DFT results

When thermal ALD of Rh on Rh(111) using CpRh(butadiene) followed by O3 (doses: 10 Pa for 2 s then 100 Pa for 10 s, with 5 s purges) is calculated with a mean-field microkinetic model on optB88-vdW//rev-vdW-DF2 (worse than guessing on published processes) (remark: this model missed its lab check; the precursor already loosens a ligand as it lands; the model has no sink for the precursor's carbon, so any that stays limits growth), the lowest temperature of the ALD window (scanned from 50 to 400 °C) is 200 °C.